First-principles data

- monoclinic Cu2GeS2Se2Zn (space group C2): DFT (LDA) energy of mixing from Cu2ZnGeSe4 and Cu2ZnGeS4 in the I-42m structure 0.862 meV/atom